Calculated properties

ωB97M-V/SMD//B3LYP-D4 run on aqueous cleavage of the Hf-O bond of Hf(OH)3-OZr(OH)3 (a cluster model of doped or mixed HfO2) by water, 3 further explicit waters, in pure water, hydrolysis (remark: this method missed its lab check; includes the metal's uptake of water; the metal may hold too few waters; forms with a further bridge, which can be much lower, were left out) finished: TS electronic energy relative to free reactants (Hf-O bond breaking) = -97.7 kJ/mol, E_elec(PC) rel. to isolated reactants = -113.1 kJ/mol